Simulation summary

The reaction OH* + aniline → NHPh* + H2O (surface group's replacement) on hydroxylated anatase-phase TiO2 (001), terminal OH site density 4.7 per nm² (1.28 nm² simulation cell) was studied in RPBE//r2SCAN+rVV10 (remark: not checked against measurements), where its adsorption energy of the reactant before it reacts (negative values mean binding) equals 0.19 eV, its energy of reaction between isolated reactants and isolated products equals 0.87 eV, its reaction energy excluding product desorption (separated reactants to adsorbed products) equals 1.30 eV and its desorption energy of the volatile product equals -0.43 eV.
Within r2SCAN+rVV10, the reaction O-H* + Cu(acac)2 → O-Cu(acac)* + Hacac (first ligand exchange) on α-cristobalite SiO2(101) with single silanols (one OH per surface Si) at 4.9 per nm² (1.63 nm² simulation cell) (remark: not checked against measurements) is found to have an adsorption energy of the reactant before it reacts (negative values mean binding) of -1.43 eV, an energy of reaction between isolated reactants and isolated products of 0.17 eV, an E(separated products, best site found) − E(separated reactants) of 0.11 eV, a reaction energy excluding product desorption (separated reactants to adsorbed products) of -1.11 eV and a desorption energy of the volatile product of 1.27 eV.
Within RPBE//r2SCAN+rVV10, the reaction GeH4(g) → GeH3* + H* (dissociative adsorption) at the two atoms of one dimer (bare Si and bare Si) on clean Si0.75Ge0.25(001)-2×1 (2.41 nm² cell) (remark: not checked against measurements; one random arrangement of the alloy) is found to have an adsorption energy of the reactant before it reacts (negative values mean binding) of 0.07 eV and a reaction energy relative to the separated reactants of -1.75 eV.
The reaction GeH2(g) + Cl* → GeH2Cl* (insertion in a surface bond) at a surface Ge atom next to Ge on chlorine-terminated Si(001)-2×1 surface (2.36 nm² simulation cell) was studied in HSE06-D3(BJ)//r2SCAN+rVV10 (remark: not checked against measurements), where its adsorption energy of the reactant before it reacts (negative values mean binding) equals -0.63 eV and its reaction energy relative to the separated reactants equals -2.36 eV.